formula, system, functional, mean surface-adsorbate O-W bond length [Å], mean surface-adsorbate C-W bond length [Å], average Bader charge on each molecule's largest adsorbed fragment [e], "inhibitor-induced change in the dipole moment of the cell, relative to the uninhibited surface, positive if its positive end points away from the surface [e Å]"
clean tungsten (110) surface, "inhibitor layer of phenol (bound by phenol → C6H5O* + ½ H2), 1.48 nm² cell, 0.7 molecules per nm²", r²SCAN+rVV10, 2.00, 2.43, -1.51, 0.40